{"formula": "MgFeAlO₄", "sg": "Imma", "xc": "r2SCAN+U", "total magnetic moment per atom [μB/atom]": 0.00, "expt.": "MgFeAlO4 (spinel, Fd-3m): saturation moment per atom 0.043 μB"}
{"formula": "La₃CrC₃", "sg": "Cmcm", "xc": "DFT (r2SCAN)", "maximum ρλ over the transport axes [×10⁻¹⁶ Ω m²]": 53.9}
{"formula": "Sr₄N₂Br", "sg": "R-3m", "xc": "r2SCAN+rVV10", "absorption cross section per unit volume of a small sphere in water from 400 to 700 nm [μm²/μm³]": 7.7, "absorption cross section per unit volume of a small sphere in water from 700 to 1350 nm [μm²/μm³]": 1.5}
{"formula": "Li₂GeS₃", "sg": "Cmc2₁", "xc": "hybrid DFT (HSE06)", "theoretical minimum direct energy gap [eV]": 3.76, "theoretical energy gap including spin-orbit interaction [eV]": 3.50}
{"formula": "RbBeSnCl₅", "sg": "C2/c", "xc": "r2SCAN+rVV10", "ΔE(VB1–VB2) [eV]": 0.59}
{"formula": "NaBrO₂·3H₂O", "sg": "P-1", "xc": "r2SCAN+rVV10", "shear elastic modulus [GPa]": 9.6, "E [GPa]": 25.0, "transverse contraction ratio": 0.31, "D_calc [g/cm^3]": 2.38, "K [GPa]": 20.2, "universal anisotropy": 0.88}
{"formula": "Tl2CdSe4", "sg": "I-4", "xc": "r2SCAN+rVV10 shifted to the HSE06 gap", "index of refraction at 589 nm for light polarized perpendicular to the c-axis": 3.54, "n_c(589 nm)": 3.51}
{"formula": "BaRu₂Si₂", "sg": "I4/mmm", "xc": "DFT (r2SCAN)", "ε_1 at 633 nm": 5.5, "imaginary part of the dielectric function at 633 nm": 13}
{"formula": "Ti₃Ir₂Zn", "sg": "P-3m1", "xc": "DFT (r2SCAN)", "total DOS at the Fermi energy calculated with SOC [per eV per atom]": 0.84, "cohesive energy with SOC [eV per atom]": 5.39}
{"formula": "CsNiScF₆", "sg": "Imma", "xc": "r2SCAN+U", "size of the Ni NMR quadrupolar coupling C_Q [MHz]": 13.6, "highest Ni NQR frequency [MHz]": 6.81, "main component V_zz of the EFG tensor at Sc [×10²¹ V/m²]": 2.72, "asymmetry parameter of the electric field gradient at Sc": 0.48, "size of the Sc NMR quadrupolar coupling C_Q [MHz]": 14.5, "highest Sc NQR frequency [MHz]": 3.02}
{"formula": "ordered Zr₀.₅Ti₀.₅Rh₃", "sg": "P6₃/mmc", "xc": "DFT (r2SCAN)", "ε_1 at 633 nm": 5.3, "imaginary part of the dielectric function at 633 nm": 32}
{"formula": "K₂TlLaF₈", "sg": "P2/m", "xc": "DFT (r2SCAN)", "V/N [Å³/atom]": 16.1}
{"formula": "VCoIr", "sg": "P6₃/mmc", "xc": "DFT (r2SCAN)", "magnitude of m_s(V) with SOC [μ_B]": 0.63, "magnitude of m_s(Co) with SOC [μ_B]": 1.28}
{"formula": "ScNiRhSi₃", "sg": "I4/mmm", "xc": "DFT (r2SCAN)", "ε_2^inter(3 eV)": 14, "ε_2^inter(5 eV)": 11}
{"formula": "Cs₈Fe₂O₇", "sg": "P2₁/c", "xc": "hybrid DFT (HSE06)", "maximum absolute site-projected moment within Fe spheres [μ_B]": 3.74, "maximum absolute site-projected moment within O spheres [μ_B]": 0.21}
{"formula": "ScTi₂GaC", "sg": "P4/mmm", "xc": "DFT (r2SCAN)", "g(E_F) [per eV per atom]": 0.56}
{"formula": "CaLa₃S₄", "sg": "Cmmm", "xc": "DFT (r2SCAN)", "elastic tensor component C11 [GPa]": 134, "elastic tensor component C12 [GPa]": 24.5, "elastic tensor component C13 [GPa]": 76.7, "elastic tensor component C22 [GPa]": 184, "elastic tensor component C23 [GPa]": 23.8, "elastic tensor component C33 [GPa]": 132}
{"formula": "NaIn₂UI₆", "sg": "R3", "xc": "r2SCAN+U", "main component V_zz of the EFG tensor at Na [×10²¹ V/m²]": 0.103, "asymmetry parameter of the electric field gradient at Na": 0.00, "size of the Na NMR quadrupolar coupling C_Q [MHz]": 0.258, "highest Na NQR frequency [MHz]": 0.129}
{"formula": "BaCaMg₂Si₂", "sg": "P-3m1", "xc": "DFT (r2SCAN)", "Ba 5d contribution to N(E_F) in states per eV per Ba atom": 0.22, "Ca 3d contribution to N(E_F) in states per eV per Ca atom": 0.068, "Si 3p contribution to N(E_F) in states per eV per Si atom": 0.10}
{"formula": "Sr₂CuAu₄Sn₃", "sg": "P-4m2", "xc": "DFT (r2SCAN)", "total DOS at the Fermi energy calculated with SOC [per eV per atom]": 0.32}
{"formula": "Hf4MoIn3", "sg": "P4/mmm", "xc": "DFT (r2SCAN)", "g(E_F) [per eV per atom]": 0.69}
{"formula": "alpha-Y₂Si₂O₇", "xc": "r2SCAN+SOC", "r2SCAN gap with SOC [eV]": 5.46}
{"formula": "FePd₃Au₂", "sg": "Cmmm", "xc": "DFT (r2SCAN)", "average volume of iron atoms by Bader partitioning [Å3]": 10.6, "average volume of palladium atoms by Bader partitioning [Å3]": 15.7, "average volume of gold atoms by Bader partitioning [Å3]": 17.6}
{"formula": "Hf₂Ag", "sg": "I4/mmm", "xc": "DFT (r2SCAN)", "bare Drude plasma energy [eV]": 3.66, "minimum Drude plasma frequency over polarization directions [eV]": 3.44, "energy of the lowest-lying plasmon [eV]": 13.48, "solar absorptance of an opaque sample [%]": 45, "daylight transmittance of a 10 nm film [%]": 24, "energy width ΔE of the hyperbolic window [eV]": 0.00}